* Al alloyed with Ca (T = 750 K): r2SCAN grain boundary segregation free energy -1.07 eV, segregation energy at the most favorable site -1.44 eV, misfit volume ΔV 17.4 Å³
* Ni alloyed with Pb (T = 600 K): r2SCAN grain boundary segregation free energy -1.08 eV, segregation energy at the most favorable site -1.44 eV, misfit volume ΔV 11.8 Å³
* Ni alloyed with Ta (T = 900 K): r2SCAN grain boundary segregation free energy -0.515 eV, segregation energy at the most favorable site -0.629 eV, misfit volume ΔV 6.73 Å³
* Ni alloyed with Pt (T = 600 K): r2SCAN grain boundary segregation free energy -0.338 eV, segregation energy at the most favorable site -0.669 eV, misfit volume ΔV 5.93 Å³
* Zr in Ag at 550 K: r2SCAN grain boundary segregation free energy -0.153 eV, segregation energy at the most favorable site -0.243 eV, misfit volume ΔV 4.83 Å³
* Cu alloyed with Co (T = 550 K): r2SCAN grain boundary segregation free energy -0.066 eV, segregation energy at the most favorable site -0.074 eV, misfit volume ΔV 0.419 Å³
* Cu alloyed with Al (T = 600 K): r2SCAN grain boundary segregation free energy -0.137 eV, segregation energy at the most favorable site -0.232 eV, misfit volume ΔV 2.64 Å³
* Cu alloyed with Pd (T = 500 K): r2SCAN grain boundary segregation free energy -0.194 eV, segregation energy at the most favorable site -0.374 eV, misfit volume ΔV 4.03 Å³